First-principles data

When Sc on Al's site next to Ti on Al's site in wurtzite AlN (space group P63mc) (charge 0, spin 1/2, about Cs symmetry, nucleus: Al with 4 N at 1.87 to 1.90 Å, 3.16 Å from the atom with the most spin, mean of 2 alike) is calculated with HSE06 hybrid DFT (remark: the isotropic part lacks core polarization), the principal ²⁷Al hyperfine value (smallest in size) is 12.5 MHz, the principal ²⁷Al hyperfine value (middle in size) is 12.9 MHz and the principal ²⁷Al hyperfine value (largest in size) is 16.1 MHz.

We ran HSE06 hybrid DFT on Be substituting for Al (BeAl) in α-Al2O3 (charge +1, spin 1, about C1 symmetry, nucleus: Al with 6 O at 1.82 to 1.98 Å, 1.89 Å from the atom with the most spin) (remark: the isotropic part lacks core polarization) and found that its principal ²⁷Al hyperfine value (smallest in size) is -10.6 MHz, its principal ²⁷Al hyperfine value (middle in size) is -12.4 MHz and its principal ²⁷Al hyperfine value (largest in size) is -12.7 MHz.

When the H-Al pair (H_i–Al_Zr) in monoclinic ZrO2 (charge +1, spin 1/2, about C1 symmetry, nucleus: Al with 6 O at 1.88 to 2.17 Å, part of the defect, 2.95 Å from the atom with the most spin) is calculated with HSE06 hybrid DFT (remark: a lower, rearranged state exists; the isotropic part lacks core polarization), the principal ²⁷Al hyperfine value (smallest in size) is -0.34 MHz, the principal ²⁷Al hyperfine value (middle in size) is -1.84 MHz and the principal ²⁷Al hyperfine value (largest in size) is -2.13 MHz.

When Al on Si's site next to Sc on Si's site in 4H-SiC (space group P63mc) (4H polytype, charge -1, spin 1/2, on the hexagonal site of Si and the quasi-cubic site of Si, about Cs symmetry, nucleus: Al with 4 C at 1.95 to 1.99 Å, part of the defect, 1.99 Å from the atom with the most spin) is calculated with HSE06 hybrid DFT (remark: the isotropic part lacks core polarization), the principal ²⁷Al hyperfine value (smallest in size) is -20.6 MHz, the principal ²⁷Al hyperfine value (middle in size) is -27.0 MHz and the principal ²⁷Al hyperfine value (largest in size) is -27.1 MHz.